Within optB88-vdW, ordered Ba1.5Ca0.5Ag2SeTeF2 (I4mm) (remark: doubtful: it includes the strain energy of another functional's geometry) is found to have an alloy formation enthalpy from the P4mm parent compounds Ba2Ag2SeTeF2 and Ca2Ag2SeTeF2 of 17.06 meV/atom.